DFT results

At the rev-vdW-DF2 level, GeH4 (I-43m) (remark: doubtful: two programs disagree under rev-vdW-DF2) shows an electron effective mass m* of 1.29 m_0. According to TPSS, NiAs-type MgTe (P63/mmc) ((0001) plane strained biaxially by +1.5%) has an electron effective mass m* of 0.29 m_0. According to HSE06+D3, C7H9NO2S (P1) (pressure: 2 GPa) has an electron effective mass m* of 1.79 m_0. At the SCAN level, Sc3GaAl2N6 (Cm) (+1.6% axial strain along [001] at fixed cross-section) shows an electron effective mass m* of 0.81 m_0. According to DFT (LDA), Al3GaO4 (C2) (+2% biaxial strain parallel to (001), zero out-of-plane strain) (remark: doubtful) has an electron effective mass m* of 0.38 m_0. At the DFT-PBEsol level, Ga7AlTe2Se6 (P3m1) shows an electron effective mass m* of 0.11 m_0. According to r2SCAN+D3(BJ), PbRuO3 (P21/m) (pressure: 8 GPa) (remark: doubtful: the gap is so narrow that the bands may be inverted) has an electron effective mass m* of 2.56 m_0. According to DFT-HSE06, SnGeSc4Se8 (R3m) has an electron effective mass m* of 0.80 m_0.